DFT results

thallium actinium tin telluride (Tl2Ac2SnTe5) (#8) by r2SCAN+rVV10 (remark: without LO-TO splitting) => highest zone-center phonon frequency 124 cm⁻¹
NaSbBr2F2 (#2), gap: HSE06, wavelength: 589, thickness: 500 by r2SCAN with independent particles and HSE06's gap, at 589 nm => refractive index at 589 nm, if that lies below the direct gap 2.04, birefringence at 589 nm, if that lies below the direct gap 0.510
ruthenium aluminum silicide (Ru3Al2Si2) (#139) by r2SCAN meta-GGA => net magnetic moment 0.00 μB per atom
PbSnCl4 (P21/m) by r2SCAN meta-GGA => electronic permittivity 4.80
sodium magnesium chloride (NaMgCl3) (#62), element: Na by a learned potential, harmonic, on a structure that the potential relaxed and DFT didn't => lowest optical phonon at Γ (negative if imaginary) by a learned potential 55 cm⁻¹, highest phonon at Γ without the LO shift by a learned potential 314 cm⁻¹, lowest phonon among the waves that double the cell (negative if imaginary) by a learned potential 42 cm⁻¹, most imaginary phonon (negative, or 0 if there is none) by a learned potential 0 cm⁻¹, top of the phonon spectrum by a learned potential 369 cm⁻¹, mean phonon frequency by a learned potential 173 cm⁻¹
Mg3Sb2 (P-3m1), temperature: 300 by Boltzmann equation in PET-MAD, on a structure that the potential relaxed and DFT didn't => share of the lattice thermal conductivity that is tunnelling between modes at 300 K by the Boltzmann equation in a learned potential 10 %, share of the heat-carrying phonons' scattering that is by four-phonon collisions at 300 K by the Boltzmann equation in a learned potential 13 %, free path beyond which half of the heat is carried at 300 K by the Boltzmann equation in a learned potential 7.7 nm
yttrium selenide (Y5Se7) (#12) by r2SCAN, from the optical spectrum => plasma energy of the free electrons 2.02 eV
BaNi2 intermetallic (#11) by r2SCAN meta-GGA => volume 28.4 Å³ per atom